Computed values

Compound & Symmetry & System & Method & Result \\
\hline
trigonal C4HfSiTa2 & P3m1 & - & GGA-PBEsol & min. optical phonon freq. at Γ (imag. as negative) 42.41 cm-1 \\
tetragonal GaGeV4 & P4/mmm & -1% isotropic strain within the (001) plane & GGA-PBEsol & min. optical phonon freq. at Γ (imag. as negative) 138.4 cm-1 \\
tetragonal AgGeS4Sc & I-4 & - & PET-OMAD-S (machine-learned potential) & min. optical phonon freq. at Γ (imag. as negative) 52.18 cm-1 \\
Ir5Co3 & P4/mmm & - & r²SCAN & min. optical phonon freq. at Γ (imag. as negative) 63.33 cm-1 \\
La3YSb4 & Cmmm & - & GGA-PBEsol & min. optical phonon freq. at Γ (imag. as negative) 58.73 cm-1 \\
RbNaCdF6 & P312 & +4.5% shear strain between [11-20] and [0001] & GGA-PBEsol & min. optical phonon freq. at Γ (imag. as negative) 41.85 cm-1 \\
tetragonal AlAuS2 & I-42d & - & GGA-PBEsol & min. optical phonon freq. at Γ (imag. as negative) -31.83 cm-1 \\
orthorhombic ordered In0.4Ga0.6N & Imm2 & - & GGA-PBEsol & min. optical phonon freq. at Γ (imag. as negative) 90.03 cm-1; lattice thermal conductivity (κxx + κyy + κzz)/3 at 300 K 55.49 W/m-K; Tr(κL)/3 at 300 K with zero isotopic mass variance 59.73 W/m-K \\
monoclinic Cl2Cs2F4Ti & C2/m & P = 3 GPa & r²SCAN & min. optical phonon freq. at Γ (imag. as negative) 49.86 cm-1 \\
SrPdF6 & Fm-3m & +2% biaxial strain in the (001) plane & HSEsol & min. optical phonon freq. at Γ (imag. as negative) 25.38 cm-1 \\
hexagonal Al3RhSc3Sn2 & P-62m & - & PET-OMat-S (machine-learned potential) & min. optical phonon freq. at Γ (imag. as negative) 106.5 cm-1 \\
stannite Ag2CdSe4Sn & - & +4.5% isotropic strain within the (110) plane & GAM & min. optical phonon freq. at Γ (imag. as negative) 32.77 cm-1 \\
pyrite-type PbO2 & Pa-3 & - & r²SCAN & min. optical phonon freq. at Γ (imag. as negative) 28.90 cm-1 \\
cubic GaPd2Y & Fm-3m & - & HSE & min. optical phonon freq. at Γ (imag. as negative) 68.82 cm-1 \\
MgZrCuZn & F-43m & - & GGA-PBEsol & min. optical phonon freq. at Γ (imag. as negative) 126.8 cm-1 \\
orthorhombic Hf2PtSi2 & Immm & - & HSE & min. optical phonon freq. at Γ (imag. as negative) 106.1 cm-1 \\
hexagonal AsClTe & P63mc & - & HSE06+D3 & min. optical phonon freq. at Γ (imag. as negative) 19.93 cm-1 \\
rhombohedral BaLi2Na2P2 & R-3m & - & SG4 & min. optical phonon freq. at Γ (imag. as negative) 84.59 cm-1 \\
Mg2La2Pd & I4/mmm & +3% biaxial strain in the (001) plane & HSE & min. optical phonon freq. at Γ (imag. as negative) 48.02 cm-1 \\
orthorhombic BaIn2N2Pb & Imma & - & GGA-PBEsol & min. optical phonon freq. at Γ (imag. as negative) -184.0 cm-1 \\
tetragonal I4K2Te & I4/mmm & - & r²SCAN & min. optical phonon freq. at Γ (imag. as negative) 25.94 cm-1; relative permittivity εr (electronic contribution, averaged over directions) 4.016; directionally averaged long-wavelength refractive index 2.004 \\
rhombohedral CdF6Rh & R-3 & - & r²SCAN & min. optical phonon freq. at Γ (imag. as negative) 118.3 cm-1 \\
trigonal CSc2 & P-3m1 & +1% isotropic strain within the (0001) plane & GGA-PBEsol & min. optical phonon freq. at Γ (imag. as negative) 207.9 cm-1 \\
L10 PtV & - & - & PET-OMat-S (machine-learned potential) & min. optical phonon freq. at Γ (imag. as negative) 166.9 cm-1 \\